Computed values

According to WC, a (001)-oriented surface of clausthalite (PbSe) (18.6 Å film) has an ionization energy of 4.60 eV.
At the r²SCAN level, a (0001)-oriented surface of Na3As-type Na₃P (17.5 Å film) shows an ionization energy of 2.69 eV.
According to LDA, a nanosheet of BN (space group #42) (3 layers) has an ionization energy of 5.97 eV.
According to SCAN, the (010) surface of Al3PAs2 (space group Cc) (11.9 Å film) has an ionization energy of 5.71 eV.
At the PBEsol+D3(BJ) level, a nanosheet of GaInSe₂ (space group #156) (2 layers) shows an ionization energy of 5.48 eV.
According to PBE0@PBE, the (110) surface of rock-salt PbTe (space group Fm-3m) (11.6 Å film) has an ionization energy of 5.18 eV. In the lab, PbTe (Fm-3m) shows an ionisation energy of 4.9 eV (photoemission threshold).
At the LDA level, a nanosheet of GaInSe₃ (space group #160) (1 layer) (remark: doubtful) shows an ionization energy of 6.23 eV.
According to PBE+D3(BJ), a nanosheet of Mo₂W₂S₇Se (space group #6) (1 layer) (remark: doubtful) has an ionization energy of 5.57 eV.
At the LAK level, a (10-10)-oriented surface of wurtzite AlAs (space group #186) (3.5 Å film) shows an ionization energy of 5.87 eV. When AlAs (F-43m) is measured, the ionisation energy is 6 eV.
According to rev-vdW-DF2, a (11-20)-oriented surface of HgCdSeTe (space group #160) (4.5 Å film) has an ionization energy of 5.36 eV.
According to GGA-PBE, bromine on the chlorine site (next to 2 Ti) in a sheet of TiZnO₂Cl₂ (1 in 8) (remark: doubtful) has an ionization energy of 7.44 eV.
At the LDA level, the (100) surface of HfWO4 (space group P-1) (10.0 Å film) shows an ionization energy of 3.65 eV.
According to GGA-PBEsol, a (010)-oriented surface of TiO₂-II (11.0 Å film) has an ionization energy of 7.15 eV. In the lab, TiO2 (phase not stated) shows an ionisation energy of 7.3 eV.
According to SCAN, a slab model of the (010) surface of SnCd₂O₄ (about 10 Å thick, with Ge for the outermost Cd) has an ionization energy of 6.32 eV.
At the GGA-PBEsol level, the (11-20) surface of TlAlPAs (space group P3m1) (10.3 Å film) shows an ionization energy of 4.99 eV.
At the GGA-PBE level, a sheet of GeYSbTe4 (remark: doubtful) shows an ionization energy of 5.99 eV.
According to PBE0@PBE, a (110)-oriented surface of zinc-blende CdSe (space group #216) (17.2 Å film) has an ionization energy of 6.60 eV. In experiments on CdSe (phase not stated), the ionisation energy is 6.62 eV (single crystal, (110) face, 1x1 surface).
According to LDA, a (100)-oriented surface of stishovite (SiO₂) (space group #136) (8.5 Å film) has an ionization energy of 9.13 eV. In the lab, SiO2 (amorphous) shows an ionisation energy of 9.4 eV.
According to PBE+D4, a (10-11)-oriented surface of Cd₂BaP₂ (space group #164) (3.4 Å film) has an ionization energy of 3.79 eV.
According to HSE06@PBE, a (010)-oriented surface of AlIn₂P₃ (space group #44) (6.1 Å film) has an ionization energy of 5.66 eV.
According to optB88-vdW, a (11-20)-oriented surface of Zn₂Mg₂S₃Se (space group #156) (5.9 Å film) has an ionization energy of 6.08 eV.
At the HSE06@PBE level, a (11-20)-oriented surface of AlInSb₂ (space group #156) (11.2 Å film) shows an ionization energy of 5.04 eV.
At the r2SCAN+D3(BJ) level, a nanosheet of W₂S₃Te (space group #31) (1 layer) (remark: doubtful) shows an ionization energy of 6.00 eV.
At the GGA-PBEsol level, a (11-20)-oriented surface of InScO₃ (space group #161) (5.4 Å film) shows an ionization energy of 6.56 eV.
According to GGA-PBEsol, the (10-10) surface of wurtzite AlP (space group P63mc) (10.0 Å film) has an ionization energy of 5.71 eV.
According to r²SCAN, a sheet of alpha-MoO3 (space group Pnma) (2 layers) has an ionization energy of 8.81 eV. Measurements on MoO3 (Pnma) find an ionisation energy of 9.5 eV.
According to rev-vdW-DF2, a nanosheet of PdSeO₃ (space group #11) (1 layer) has an ionization energy of 5.38 eV.
At the LDA level, a (100)-oriented surface of GeSiO₄ (space group #31) (5.6 Å film) shows an ionization energy of 8.44 eV.
At the r²SCAN level, the (010) surface of BeHgZnTe3 (space group Cm) (8.5 Å film) shows an ionization energy of 5.41 eV.
At the revPBE level, the (010) surface of Ga3As2Sb (space group Imm2) (12.3 Å film) shows an ionization energy of 4.35 eV.
According to HSE06@PBE, a (001)-oriented surface of CdZnNa₄S₄ (space group #23) (10.9 Å film) has an ionization energy of 5.57 eV.
At the GGA-PBEsol level, a (11-20)-oriented surface of GeSiC₂ (space group #160) (9.5 Å film, hydrogen-capped) shows an ionization energy of 4.76 eV.